DFT results

| Formula | Case | Functional | Remark | C 1s core-level binding energy (CLBE, from the surface's pre-adsorption vacuum level, aligned to one measured peak) [eV] |
|---|---|---|---|---|
| a-SiO2 (4.1 OH/nm²) | C atom (in C3H7O2V; bonded to 3 H and C; one of 2 alike) of the adsorbed product of the step O-H* + O-VO(OiPr)2* → (O)2VO(OiPr)* + iPrOH (earlier: VO(OiPr)3 binds at O-H and loses OiPr as iPrOH), adsorbed at a surface density of 0.69 × 10¹⁴ per cm² | r2SCAN ΔSCF on r2SCAN+rVV10 geometries | its lab check passed, but had no case like this; one small patch, and a learned potential made the glass; the surface is metastable, as it has a lower form; the product may have lower forms | 290.45 |
| surface-hydroxylated m-HfO2(001) (7.6 OH_br/nm²) | C atom (in C4H12HfN2; bonded to 3 H and N; one of 4 alike) of the adsorbed product of the step O-H* + O-Hf(NMe2)3* → (O)2Hf(NMe2)2* + HNMe2 (earlier: Hf(NMe2)4 binds at O-H and loses NMe2 as HNMe2), adsorbed at a surface density of 0.95 × 10¹⁴ per cm² | PBEsol ΔSCF on r2SCAN+rVV10 geometries | its lab check passed, but had no case like this; the product may have lower forms | 290.47 |